According to RPBE at r2SCAN's lattice, a La vacancy adjacent to an Al atom occupying a La lattice site (V_La–Al_La) in hexagonal lanthana (P-3m1) (charge -3, C1 but nearly Cs symmetry, local vibrational mode: the 2nd highest of 4) (remark: its lab check passed, but had no case like this) has a wave number within the harmonic approximation of 645 cm^-1.
At the r2SCAN+rVV10 level, the etch step *TiCl2 + HF(g) → *TiCl2-F + H (on 1 O), where F is shared with Ti (HF splitting its H-F bond) on chlorinated (110) surface of rutile TiO2 bearing 2.6 Cl/nm² at terminal sites and 2.6 Cl/nm² at bridging sites (site with one Ti having initial d(Ti–O) = 1.83, 1.84, 1.96, 2.01 Å and d(Ti–Cl) = 2.47, 2.50 Å, cell area 1.15 nm²) (remark: not checked against measurements; includes the strain of a crowded layer; other bonds change too; sensitive to the slab's thickness; the product isn't quite the equation's) shows a ΔE_rxn (separated reactants → product) of -0.92 eV.